Compound & System & Functional & Remark & ¹⁷O quadrupole coupling constant (C_Q) [MHz] & EFG tensor asymmetry \\
\hline
a-In–Ga–Zn–O with cation ratio In:Ga:Zn = 3:2:1 & O atom (neighbours In at 2.07 Å (which has 6 O), In at 2.16 Å (6 O), In at 2.18 Å (6 O); 2.43 Å from the defect) at an O vacancy holding one H (charge -1; as H on metal; the missing O was bonded to 2 In and 1 Ga; nearest metals Ga at 1.7 Å, In at 1.8 Å, In at 2.2 Å, Ga at 3.1 Å and Ga at 3.4 Å) & r2SCAN meta-GGA & such values missed their lab check; a learned potential made the glass; it may ionize in a larger cell; metals trap two of the electrons, and in HSE06 such forms are almost never as stable as charge +1 & 4.84 & 0.11 \\
a-In–Ga–Zn–O with cation ratio In:Ga:Zn = 1:4:1 & O atom (bonded to 3 Ga at 1.81 to 1.91 Å), defect-free, melt-quenched sample 8 & r2SCAN meta-GGA & such values missed their lab check; a learned potential made the glass & 5.17 & 0.20 \\